Calculations on a free-standing 3.07 nm thick (111) film of CoSi2 (Fm-3m) (30 atomic layers, both faces Si-terminated and cut 0.77 Å above the next Co layer, with 8.2 N atoms/nm² adsorbed in an ordered layer on the top face, 300 K, current along [1-21]) with RPBE on rescaled r2SCAN geometries (remark: not checked against measurements) yield a ballistic electrical conductance per unit transverse length of 27.3 G₀/nm, a conductance per unit cross-section in the ballistic limit of 0.681 ×10¹⁵ S/m², a Sharvin conductance per unit area relative to the bulk value of 0.853, a σ/σ_bulk in the constant relaxation time approximation with τ = τ_bulk of 0.654 and a fraction of the adsorbate-free film's ballistic conductance along the same lattice direction of 0.921.